Cu in Fm-3m, cleavage through a sheet of Bi on Cu sites in the (111) plane, 9.04 Bi per nm² or 1 per 2 primitive cells of the plane, neutral cell, cut between atomic planes 2.06 Å apart
functional: PBEsol on rescaled r2SCAN geometries
remark: the same calculation in r2SCAN missed its lab check; the guests by themselves already part the crystal
relaxed ΔW_sep per Bi atom (bulk-to-surface E_seg, negative if embrittling): -1.49 eV
relaxed (W_sep − W_sep,pure)/W_sep,pure: -66.0 %